{"formula": "ordered CdGe₀.₅Si₀.₅O₃", "sg": "#146", "xc": "DFT (PBEsol)", "electron band mass [m₀]": 0.24}
{"formula": "21R-SiC", "case": "+3.6% biaxial strain in the (0001) plane", "xc": "GFN1-xTB (tight binding)", "electron band mass [m₀]": 0.59, "lab value": "unstrained SiC (alpha, wurtzite, P63mc): electron mass = 0.6 m_e (300 K)"}
{"formula": "SrAl₂HfO₆", "sg": "#44", "case": "-0.8% biaxial strain in the (001) plane", "xc": "DFT (PBE)", "electron band mass [m₀]": 1.19}
{"formula": "Cd3Zn2S3Se2", "sg": "Cm", "xc": "r²SCAN+D4", "electron band mass [m₀]": 0.14}
{"formula": "Ca₃Zn₂O₅", "sg": "#166", "xc": "DFT (PBE)", "electron band mass [m₀]": 0.35}
{"formula": "Pb₂TiSnO₆", "sg": "#25", "xc": "mBJ", "electron band mass [m₀]": 0.66}
{"formula": "H4CaMgO4", "sg": "C2/m", "xc": "LDA+U", "electron band mass [m₀]": 0.45}
{"formula": "ordered Cd₀.₅Zn₀.₅WO₄", "sg": "#3", "case": "+3% biaxial strain in the (010) plane, other dimensions held", "xc": "DFT (PBEsol)", "electron band mass [m₀]": 1.70}
{"formula": "In3Ga2AlP6", "sg": "Cm", "xc": "PBEsol+D3(BJ)", "electron band mass [m₀]": 0.10}
{"formula": "La2Hf2O7", "sg": "Cmc21", "xc": "DFT (PBEsol)", "electron band mass [m₀]": 1.16}
{"formula": "Al₃As₂Sb", "sg": "#44", "xc": "DFT (PBE)", "electron band mass [m₀]": 0.33}
{"formula": "MgGeN₂", "sg": "#122", "xc": "DFT (PBEsol)", "electron band mass [m₀]": 0.23}